RuH₂(PF₃)₄ + HCl → RuHCl(PF₃)₄ + H₂ (gas-phase protonolysis) by ωB97M-V//ωB97X-D3(BJ) (remark: this method missed its lab check on transition metals' reaction enthalpies) -> reaction enthalpy at 298 K -11.8 kJ/mol, Gibbs energy of reaction at 100 °C and 1 bar -1.3 kJ/mol, Gibbs energy of reaction at 200 °C and 1 bar 1.3 kJ/mol, Gibbs energy of reaction at 300 °C and 1 bar 3.8 kJ/mol, Gibbs energy of reaction at 400 °C and 1 bar 6.1 kJ/mol
In(CH₃O)(CH₃)₂ + CH₃OH → In(CH₃O)₂(CH₃) + CH₄ (gas-phase protonolysis) by r²SCAN-D4//ωB97X-D3(BJ) -> reaction enthalpy at 298 K -51.9 kJ/mol
gas-phase protolysis SiH(N(CH3)2)3 + HCl → SiHCl(N(CH3)2)2 + HN(CH3)2 by PBE0-D3(BJ)//ωB97X-D3(BJ) -> reaction enthalpy at 298 K -44.9 kJ/mol
the gas-phase ligand exchange HfHCl3 + AlH3 → HfH2Cl2 + AlH2Cl by CCSD(T)//ωB97X-D3(BJ) (remark: not checked against measurements) -> reaction enthalpy at 298 K 49.9 kJ/mol
the gas-phase ligand exchange RhCl(PF3)2 + SiH2I2 → RhI(PF3)2 + SiH2ClI by PW6B95-D3(BJ)//ωB97X-D3(BJ) (remark: not checked against measurements) -> reaction enthalpy at 298 K -48.6 kJ/mol
the gas-phase protolysis TiCpCl3 + HCOOH → Ti(HCOO)Cl3 + CpH by CCSD(T)//ωB97X-D3(BJ) (remark: the same calculation in ωB97M-V missed its lab check on transition metals' reaction enthalpies) -> reaction enthalpy at 298 K 54.9 kJ/mol
the gas-phase ligand exchange IrH3F3 + AlH3 → IrH4F2 + AlH2F by r²SCAN-D4//ωB97X-D3(BJ) (remark: not checked against measurements; a species has a lower, rearranged form; strong spin-orbit coupling is left out; a species is a high-lying quartet, not what would really form) -> reaction enthalpy at 298 K -180.4 kJ/mol
gas-phase oxidative addition Mo(EtCp)2 + H2O → MoH(EtCp)2(OH) by ωB97M-V//ωB97X-D3(BJ) (remark: this method missed its lab check on transition metals' reaction enthalpies) -> reaction enthalpy at 298 K -84.8 kJ/mol, Gibbs energy of reaction at 100 °C and 1 bar -14.3 kJ/mol, Gibbs energy of reaction at 200 °C and 1 bar 4.1 kJ/mol, Gibbs energy of reaction at 300 °C and 1 bar 22.4 kJ/mol, Gibbs energy of reaction at 400 °C and 1 bar 40.4 kJ/mol
gas-phase abstraction Ru(cod)(CO)3 + NH2 → Ru(cyclo[CH2CH2CHCHCH2CHCHCH])(CO)3 + NH3, cod: 1,5-cyclooctadiene by PW6B95-D3(BJ)//ωB97X-D3(BJ) (remark: the same calculation in ωB97M-V missed its lab check on transition metals' reaction enthalpies) -> reaction enthalpy at 298 K -101.6 kJ/mol
exchange reaction SiHBr₃(g) + BH₃(g) → SiH₂Br₂(g) + BH₂Br(g) by ωB97M-V//ωB97X-D3(BJ) (remark: not checked against measurements) -> reaction enthalpy at 298 K -2.3 kJ/mol, Gibbs energy of reaction at 100 °C and 1 bar -9.8 kJ/mol, Gibbs energy of reaction at 200 °C and 1 bar -11.9 kJ/mol, Gibbs energy of reaction at 300 °C and 1 bar -14.0 kJ/mol, Gibbs energy of reaction at 400 °C and 1 bar -16.1 kJ/mol
the gas-phase protolysis SiH2I2 + CH3SH → SiHI2SCH3 + H2 by CCSD(T)//ωB97X-D3(BJ) -> reaction enthalpy at 298 K -55.7 kJ/mol
the gas-phase protolysis Sc(Me-amd)Cp2 + N2H4 → Sc(NH2NH)Cp2 + HMe-amd, HMe-amd: N,N'-dimethylacetamidine, Me-amd: N,N'-dimethylacetamidinate by r²SCAN-D4//ωB97X-D3(BJ) (remark: the same calculation in ωB97M-V missed its lab check on transition metals' reaction enthalpies) -> reaction enthalpy at 298 K 60.2 kJ/mol
the gas-phase abstraction SiH3N(CH3)2 + Br → SiH3N(CH2)(CH3) + HBr by ωB97M-V//ωB97X-D3(BJ) -> reaction enthalpy at 298 K 23.1 kJ/mol, Gibbs energy of reaction at 100 °C and 1 bar 9.8 kJ/mol, Gibbs energy of reaction at 200 °C and 1 bar 6.0 kJ/mol, Gibbs energy of reaction at 300 °C and 1 bar 1.9 kJ/mol, Gibbs energy of reaction at 400 °C and 1 bar -2.2 kJ/mol
gas-phase reaction Al(CH3CH(CH3)O)(CH3)2 + Si(OH)2(OSiH3)2 → Al(OSi(OH)(OSiH3)2)(CH3)2 + CH3CH(CH3)OH, second reactant: a molecular model of a geminal silanol; surface modeled: silica by PBE0-D3(BJ)//ωB97X-D3(BJ) (remark: not checked against measurements; the pair has a much lower bound form, so the molecule may stay on the site instead; the new group bends back onto the metal, which a surface may not allow) -> reaction enthalpy at 298 K -41.5 kJ/mol
the gas-phase ligand exchange InH(CH3)2 + AlH3 → InH2(CH3) + AlH2(CH3) by PBE0-D3(BJ)//ωB97X-D3(BJ) (remark: not checked against measurements) -> reaction enthalpy at 298 K -25.5 kJ/mol
gas-phase reaction Ru(cymene) + Si(OH)4 → RuH(OSi(OH)3)(cymene), second reactant: a molecular model of a silanol, in a model with no Si-H; surface modeled: silica; cymene: p-cymene by ωB97M-V//ωB97X-D3(BJ) (ωB97X-V for some structures) (remark: not checked against measurements; the new group bends back onto the metal, which a surface may not allow) -> reaction enthalpy at 298 K -199.5 kJ/mol, Gibbs energy of reaction at 100 °C and 1 bar -117.2 kJ/mol, Gibbs energy of reaction at 200 °C and 1 bar -94.2 kJ/mol, Gibbs energy of reaction at 300 °C and 1 bar -71.0 kJ/mol, Gibbs energy of reaction at 400 °C and 1 bar -47.9 kJ/mol
exchange reaction WO₂Cl₂(g) + Ga(CH₃)₃(g) → WO₂(CH₃)Cl(g) + Ga(CH₃)₂Cl(g) by PBE0-D3(BJ)//ωB97X-D3(BJ) (remark: not checked against measurements) -> reaction enthalpy at 298 K -33.2 kJ/mol
gas-phase abstraction reaction of InF₃ with GeH₃ to give InF₂ and GeH₃F by ωB97M-V//ωB97X-D3(BJ) -> reaction enthalpy at 298 K -103.9 kJ/mol, Gibbs energy of reaction at 100 °C and 1 bar -105.7 kJ/mol, Gibbs energy of reaction at 200 °C and 1 bar -106.1 kJ/mol, Gibbs energy of reaction at 300 °C and 1 bar -106.5 kJ/mol, Gibbs energy of reaction at 400 °C and 1 bar -106.8 kJ/mol
gas-phase silylation reaction Hf(N(CH₃)₂)4 + SiHCl₃ → Hf(N(CH₃)₂)3(SiCl₃) + HN(CH₃)₂ by ωB97M-V//ωB97X-D3(BJ) (remark: not checked against measurements) -> reaction enthalpy at 298 K 46.4 kJ/mol, Gibbs energy of reaction at 100 °C and 1 bar 51.7 kJ/mol, Gibbs energy of reaction at 200 °C and 1 bar 53.0 kJ/mol, Gibbs energy of reaction at 300 °C and 1 bar 54.4 kJ/mol, Gibbs energy of reaction at 400 °C and 1 bar 55.9 kJ/mol
the gas-phase ligand exchange TiBr4 + GeH4 → TiHBr3 + GeH3Br by ωB97M-V//ωB97X-D3(BJ) (remark: not checked against measurements) -> reaction enthalpy at 298 K 88.1 kJ/mol, Gibbs energy of reaction at 100 °C and 1 bar 74.4 kJ/mol, Gibbs energy of reaction at 200 °C and 1 bar 70.2 kJ/mol, Gibbs energy of reaction at 300 °C and 1 bar 65.8 kJ/mol, Gibbs energy of reaction at 400 °C and 1 bar 61.3 kJ/mol
oxidative addition reaction RhCl(PF₃) + PH₃ → RhH(PH₂)Cl(PF₃) in the gas phase by PBE0-D3(BJ)//ωB97X-D3(BJ) (remark: the same calculation in ωB97M-V missed its lab check on transition metals' reaction enthalpies; a species has a lower, rearranged form) -> reaction enthalpy at 298 K -148.2 kJ/mol
gas-phase oxidative addition Rh(C2H4)Cp + H2S → RhH(C2H4)Cp(SH) by CCSD(T)//ωB97X-D3(BJ) (remark: the same calculation in ωB97M-V missed its lab check on transition metals' reaction enthalpies) -> reaction enthalpy at 298 K -125.2 kJ/mol
oxidative addition reaction RhCl(CO)₂ + PH₃ → RhH(PH₂)Cl(CO)₂ in the gas phase by CCSD(T)//ωB97X-D3(BJ) (remark: the same calculation in ωB97M-V missed its lab check on transition metals' reaction enthalpies; a species has a lower, rearranged form; the bond is only partly broken in the product) -> reaction enthalpy at 298 K -56.0 kJ/mol
WClF₅ + HCl → WCl₂F₄ + HF (gas-phase protonolysis) by PBE0-D3(BJ)//ωB97X-D3(BJ) (remark: the same calculation in ωB97M-V missed its lab check on transition metals' reaction enthalpies) -> reaction enthalpy at 298 K 27.4 kJ/mol
silyl-transfer reaction BBr₃ + SiH₂Cl₂ → BBr₂SiHCl₂ + HBr in the gas phase by ωB97M-V//ωB97X-D3(BJ) (remark: not checked against measurements) -> reaction enthalpy at 298 K 76.2 kJ/mol, Gibbs energy of reaction at 100 °C and 1 bar 75.4 kJ/mol, Gibbs energy of reaction at 200 °C and 1 bar 76.0 kJ/mol, Gibbs energy of reaction at 300 °C and 1 bar 76.6 kJ/mol, Gibbs energy of reaction at 400 °C and 1 bar 77.3 kJ/mol
gas-phase protolysis MgCp2 + HI → MgCpI + CpH by r²SCAN-D4//ωB97X-D3(BJ) -> reaction enthalpy at 298 K -44.6 kJ/mol
Pt(CH₃O)(CH₃)(CO)₂ + CH₃OH → Pt(CH₃O)₂(CO)₂ + CH₄ (gas-phase protonolysis) by ωB97M-V//ωB97X-D3(BJ) (remark: this method missed its lab check on transition metals' reaction enthalpies) -> reaction enthalpy at 298 K 6.0 kJ/mol, Gibbs energy of reaction at 100 °C and 1 bar 17.8 kJ/mol, Gibbs energy of reaction at 200 °C and 1 bar 21.1 kJ/mol, Gibbs energy of reaction at 300 °C and 1 bar 24.6 kJ/mol, Gibbs energy of reaction at 400 °C and 1 bar 28.1 kJ/mol
gas-phase abstraction Cu(P(CH3)3)(acac) + NH2 → Cu(CH3C(O)CHC(CH2)O)(P(CH3)3) + NH3, acac: acetylacetonate by PW6B95-D3(BJ)//ωB97X-D3(BJ) (remark: the same calculation in ωB97M-V missed its lab check on transition metals' reaction enthalpies) -> reaction enthalpy at 298 K -56.0 kJ/mol
gas-phase protolysis YCp3 + N2H4 → Y(NH2NH)Cp2 + CpH by PW6B95-D3(BJ)//ωB97X-D3(BJ) (remark: the same calculation in ωB97M-V missed its lab check on transition metals' reaction enthalpies) -> reaction enthalpy at 298 K 56.1 kJ/mol
gas-phase protolysis SiH(N(CH3)2)3 + HCOOH → Si(N(CH3)2)3(OCHO) + H2 by PW6B95-D3(BJ)//ωB97X-D3(BJ) -> reaction enthalpy at 298 K -106.4 kJ/mol
the gas-phase ligand exchange SiH(CH2CH3)(CH3)2 + Zn(C2H5)2 → SiH(CH2CH3)2(CH3) + Zn(C2H5)(CH3) by r²SCAN-D4//ωB97X-D3(BJ) (remark: not checked against measurements) -> reaction enthalpy at 298 K -8.5 kJ/mol
exchange reaction BBr₂CH₂CH₃(g) + Zn(C₂H₅)₂(g) → BBr(CH₂CH₃)₂(g) + Zn(C₂H₅)Br(g) by ωB97M-V//ωB97X-D3(BJ) (remark: not checked against measurements) -> reaction enthalpy at 298 K -122.2 kJ/mol, Gibbs energy of reaction at 100 °C and 1 bar -118.1 kJ/mol, Gibbs energy of reaction at 200 °C and 1 bar -117.0 kJ/mol, Gibbs energy of reaction at 300 °C and 1 bar -115.9 kJ/mol, Gibbs energy of reaction at 400 °C and 1 bar -114.8 kJ/mol